Computed values

With r²SCAN, we obtain for transport of a substitutional Zn atom with an accompanying vacancy on the Al sublattice along the Σ3 (112)[1-10] symmetric tilt grain boundary of CsCl-prototype IrAl (remark: not checked against measurements) a point-defect segregation energy from bulk IrAl (negative if exothermic) of 0.38 eV.